{"compound": "bond scission HCHO* → HCO* + H* on Mo(110) bearing 1.1 coadsorbed toluene per nm²", "system": "surface cell area 1.75 nm²", "method": "harmonic transition-state theory on optB88-vdW//rev-vdW-DF2", "remark": "the same calculation in rev-vdW-DF2 missed its lab check on clean surfaces' barriers; any barrier to entering the layer is left out", "log10 of the reaction probability per collision from the gas (300 °C, if the layer doesn't block it)": 0.0}
{"compound": "surface reaction Ru(CO)5_ads → Ru(CO)4_ads + CO_ads on Ru(0001) with a H precoverage of 7.5 × 10¹⁴ atoms/cm²", "system": "surface cell area 1.59 nm²", "method": "harmonic transition-state theory on RPBE//rev-vdW-DF2", "remark": "may be too fast, as any rise to the separated fragments isn't counted", "log10 of the reaction probability per collision from the gas (300 °C, if the layer doesn't block it)": 0.0}
{"compound": "the reaction O3* → O2* + O* on Rh(211) precovered with 7.5 O per nm²", "system": "1.07 nm² cell", "method": "harmonic transition-state theory on r2SCAN+rVV10//rev-vdW-DF2", "remark": "the same calculation in rev-vdW-DF2 missed its lab check on clean surfaces' barriers; the layer rearranges into a higher form than its reference, and a lower one may exist; any barrier to entering the layer is left out; no saddle, as the path falls straight to the products; the slab's lower magnetic state isn't used", "log10 of the reaction probability per collision from the gas (300 °C, if the layer doesn't block it)": 0.0}
{"compound": "the reaction Ir(EtCp)(chd)* → Ir(cyclo[C(CHCH3)CHCHCHCH])(chd)* + H* on Ir(211) precovered with 1.6 (EtCp) per nm²", "system": "1.82 nm² cell, chd: 1,3-cyclohexadiene", "method": "harmonic transition-state theory on RPBE//rev-vdW-DF2", "remark": "may be too fast, as any rise to the separated fragments isn't counted", "log10 of the reaction probability per collision from the gas (300 °C, if the layer doesn't block it)": -29.4}